Compound & Symmetry & Case & Method & Remark & Result \\
\hline
Hg2Zn3S5 & Imm2 & (100) surface, 7.8 Å film & HSE06 hybrid DFT & - & specific surface energy 0.3 J/m2 \\
N2 Ti1 V2 W1(010) surface & Imm2, no. 44 & t$_{film}$ = 6.3 Å & r2SCAN meta-GGA & - & work function φ 3.9 eV \\
Al1 Ru4 Ta2 Ti1 & - & (110) film, ~9 Å thick, outermost Al replaced by Ga & SOGGA & - & DOS near E$_{F}$ (about ±0.2 eV) 0.547 states/eV per atom \\
C3 Ge4 Si1 & I-42m, no. 121 & - & r2SCAN meta-GGA & - & crystallographic density D$_{x}$ 5.229 g/cm3; average distance from each atom to its closest neighbor 2.051 Å; a-axis length 4.842 Å; c-axis lattice parameter 9.609 Å; avg. distance from Si to its 3 NNs 2.279 Å; avg. distance from Ge to its 3 NNs 2.036 Å \\
Ag1 S4 Zr2 & I4$_{1}$/amd, no. 141 & neutral Zr vacancy, 28-atom supercell, referenced to the pure elements & r2SCAN meta-GGA & - & energy of formation 3.5 eV \\
Cd5 Mg1 Se1 Te5 & Pm, no. 6 & - & DFT (PBEsol) & - & a-axis length 7.842 Å; length of lattice vector b 4.544 Å; c-axis lattice parameter 11.08 Å \\
TiTaMo2 & P4mm & (110) surface, 6.7 Å film & r2SCAN meta-GGA & - & DOS near E$_{F}$ (about ±0.2 eV) 1.199 states/eV per atom \\
Mg2Ir5B2As & P4/mbm & F substituting for B, 1 in 12 & r2SCAN+SOC & doubtful: it includes the strain energy of another functional's geometry & substitutional energy 1.0 eV \\
C1 Ge1 Pb2(11-20) surface & R3m, no. 160 & t$_{film}$ = 8.1 Å & r2SCAN meta-GGA & doubtful: it includes the strain energy of another functional's geometry & specific surface energy -0.1 J/m2 \\
ordered Zr$_{0.5}$Ti$_{0.5}$SeTe & Pm, no. 6 & sheet, thickness of 2 layers & HSE06+D3(BJ) & - & calculated band-gap energy 0.0 eV \\
Al1 Hf1 Pt1 & P-62c, no. 190 & Ni-on-Pt substitution (9-fold site), 1-in-12 replacement & HSE06 hybrid DFT & - & DOS near E$_{F}$ (about ±0.4 eV) 0.285 states/eV per atom \\
Ag2 O4 Si1 Zn1(100) surface & I-4, no. 82 & t$_{film}$ = 12.4 Å & HSE06 hybrid DFT & - & calculated minimum direct energy gap 2.185 eV \\
Y2Rh2Zn & C2/c & - & r2SCAN+SOC & - & DOS near E$_{F}$ (about ±0.2 eV) 0.495 states/eV per atom \\
Ge1 Ti2(100) surface & P4/nmm, no. 129 & t$_{film}$ = 11.0 Å & r2SCAN meta-GGA & - & work function φ 3.9 eV \\
Ag1 Au4 & I4/mmm, no. 139 & Li-on-Ag substitution, 1-in-5 replacement & DFT (PBEsol) & - & DOS near E$_{F}$ (about ±0.4 eV) 0.249 states/eV per atom \\
N4 Nb1 Ta2 V1 & Pmm2, no. 25 & - & PBEsol+DMFT & - & maximum dynamically screened moment of a d shell in the paramagnetic state 0.042 μ_B; maximum equal-time d-shell moment 1.679 μ_B \\
B1 Hf4 N2 & Cmcm, no. 63 & S-on-N substitution, 1-in-12 replacement & DFT (PBEsol) & - & DOS near E$_{F}$ (about ±0.4 eV) 0.379 states/eV per atom \\
As1 I6 Li2 Tl1(11-20) surface & R-3, no. 148 & t$_{film}$ = 10.8 Å & HSE06 hybrid DFT & - & valence band maximum below the vacuum level 6.6 eV \\
Au1 Ba2 Mg1(11-20) surface & R3m, no. 160 & t$_{film}$ = 4.7 Å & vdW-DF-C09 & doubtful: it includes the strain energy of another functional's geometry & specific surface energy 0.7 J/m2 \\
ordered As$_{2}$Te$_{0.5}$S$_{2.5}$ & Cm, no. 8 & - & MGGAC & doubtful & electron effective mass 0.51 m_e \\
ordered RbCuMnTe$_{1.5}$S$_{0.5}$ & C2, no. 5 & - & PBEsol+DMFT & not the ground state & maximum dynamically screened moment of a d shell in the paramagnetic state 4.748 μ_B; maximum equal-time d-shell moment 4.775 μ_B \\
Hf3 Se8 Ta1 & P-3m1, no. 164 & neutral Se vacancy (site 3 of 4), 36-atom supercell, referenced to the pure elements & rVV10 & - & energy of formation 3.5 eV \\
Mo1 Nb1 W1 & C2/m, no. 12 & - & DFT (PBEsol) & - & mean atomic volume 16 Å^3/atom \\
Sr2PtI & - & (010) film, about 9 Å thick (on the ordered crystal's own axes), with Br for the outermost I & SOGGA & - & DOS near E$_{F}$ (about ±0.2 eV) 0.443 states/eV per atom \\
L21 TiCo$_{2}$Al & - & Mo-on-Ti substitution, 1-in-8 replacement & r2SCAN meta-GGA & - & substitutional energy 1.3 eV \\
YZrZn4 & F-43m & neutral Y vacancy, 24-atom cell & MGGAC & - & DOS near E$_{F}$ (about ±0.4 eV) 0.749 states/eV per atom \\
As2 Au3 Ba6 Sb1 & Immm, no. 71 & - & PBE0-1/3 & - & bulk modulus 36 GPa \\
Hf3SiC & Cmcm & (110) surface, 9.7 Å film & DFT (PBEsol) & - & DOS near E$_{F}$ (about ±0.2 eV) 0.658 states/eV per atom \\
Mo5 Nb1 Pt2 & P-4m2, no. 115 & - & r2SCAN meta-GGA & - & DOS near E$_{F}$ (about ±0.4 eV) 1.020 states/eV per atom \\
stannite Cu$_{2}$HgSnSe$_{4}$ & - & Hf-on-Cu substitution, 1-in-8 replacement & PET-OMat-S (machine-learned potential) & - & substitutional energy -0.6 eV \\
Cl1 I1 P1 Sb1 Sr4 & P2/m, no. 10 & - & r2SCAN meta-GGA & - & mean atomic volume 36 Å^3/atom \\
Au2 La1 Ni1(001) surface & Cmcm, no. 63 & t$_{film}$ = 3.7 Å & PET-OMat-S (machine-learned potential) & - & specific surface energy 1.1 J/m2 \\